Calculated properties

Q: What does rev-vdW-DF2 give for ZrHf2Se4Te2 in P-3m1?
A: The formation energy is -1.17 eV/atom.

Task: estimate the PET-OMAD-S (machine-learned potential) result for CaAg2Ge in Fm-3m.
Answer: formation energy -0.23 eV/atom

Q: What does PBEsol give for MnAl in Imma (spins ferromagnetic)?
A: The formation energy is -0.21 eV/atom.
In the lab, MnAl (phase not stated) shows a formation enthalpy of -43.4 kJ/mol.

Task: estimate the PBEsol+D3(BJ) result for C10H10Au2Cl2N2O2 in P-1 (remark: doubtful: it includes the strain energy of another functional's geometry).
Answer: formation energy -0.15 eV/atom

Task: estimate the HSE06 result for Pt5Ti3 in P2/m (remark: doubtful: it includes the strain energy of another functional's geometry).
Answer: formation energy -1.02 eV/atom

Task: estimate the PET-OMAD-S (machine-learned potential) result for Cs4CuAgAs2 in C2/m.
Answer: formation energy -0.33 eV/atom

Task: estimate the HSE06 result for HgLiFrSe2 in I-4m2.
Answer: formation energy -0.99 eV/atom

Task: estimate the LDA+SOC result for La3CaSe4 in Cmmm (remark: doubtful: it includes the strain energy of another functional's geometry).
Answer: formation energy -2.03 eV/atom

Task: estimate the SevenNet-0 (machine-learned potential) result for CuAgRu6 in C2/m (remark: doubtful: it relaxed to a cell whose proportions differ from the given one's by over 8%).
Answer: formation energy 0.37 eV/atom

Q: What does rMS-RPBEl give for Zn4MgSe4Te in R3m (remark: doubtful: it includes the strain energy of another functional's geometry)?
A: The formation energy is -0.64 eV/atom.

Task: estimate the GAM result for SnCdPb6Se8 in P2/m (remark: doubtful: it includes the strain energy of another functional's geometry).
Answer: formation energy -0.37 eV/atom

Task: estimate the r2SCAN result for SnAg2P2 in P-3m1.
Answer: formation energy 0.15 eV/atom

Q: What does HSE06 give for Ag7Ga in Pmmm (remark: doubtful: it includes the strain energy of another functional's geometry)?
A: The formation energy is -0.01 eV/atom.

Q: What does SevenNet-0 (machine-learned potential) give for Mn2CrGeS6 in R3?
A: The formation energy is -0.47 eV/atom.

Task: estimate the HSE06 result for Al4GaP4As in R3m.
Answer: formation energy -0.66 eV/atom

Task: estimate the MACE-MPA-0 (machine-learned potential) result for FePt6Ag in P4/mmm.
Answer: formation energy -0.10 eV/atom

Q: What does PBEsol give for PbGe3Te4 in R-3m?
A: The formation energy is -0.15 eV/atom.

Task: estimate the HSE06 result for AlGa2N3 in C222.
Answer: formation energy -0.91 eV/atom

Task: estimate the LAK result for Al3Zn2NiY3 in P-62m (remark: doubtful: it includes the strain energy of another functional's geometry).
Answer: formation energy -0.54 eV/atom

Task: estimate the PBEsol result for Ag3Ni3Sc5Mg in Imm2.
Answer: formation energy -0.33 eV/atom

Task: estimate the HSE06 result for W2MoHfSi4 in Pmmm.
Answer: formation energy 0.02 eV/atom

Q: What does HSE06 give for Ca2N2S in C2/c (remark: doubtful: it includes the strain energy of another functional's geometry)?
A: The formation energy is -1.10 eV/atom.

Q: What does PBEsol give for CeFe3B2 in P6/mmm?
A: The formation energy is -0.43 eV/atom.

Q: What does r²SCAN+SOC give for Zn2Rh4HfSi in P4/mmm (remark: doubtful: it includes the strain energy of another functional's geometry)?
A: The formation energy is -0.83 eV/atom.

Task: estimate the PBEsol result for Ta6CrOsRu4 in Immm.
Answer: formation energy -0.28 eV/atom

Task: estimate the OFR2 result for La2AsSb in Imma (remark: doubtful: it includes the strain energy of another functional's geometry).
Answer: formation energy -1.55 eV/atom

Task: estimate the LDA result for HfAuB4 in P6/mmm.
Answer: formation energy -0.09 eV/atom

Q: What does LDA give for MoNbW6Ta2 in Amm2 (remark: doubtful: it includes the strain energy of another functional's geometry)?
A: The formation energy is -0.06 eV/atom.

Q: What does BLYP give for NbHf2ScO8 in I-4m2 (remark: doubtful: it includes the strain energy of another functional's geometry)?
A: The formation energy is -3.23 eV/atom.

Task: estimate the SevenNet-l3i5 (machine-learned potential) result for Hg2KPSe4 in I222 (remark: doubtful: it relaxed to a cell whose proportions differ from the given one's by over 8%).
Answer: formation energy -0.37 eV/atom

Q: What does MS0 give for Cs2ScCl5 in P4/mmm?
A: The formation energy is -2.31 eV/atom.

Task: estimate the PET-OMAD-S (machine-learned potential) result for Cu6LaAs2 in P4/mmm.
Answer: formation energy -0.34 eV/atom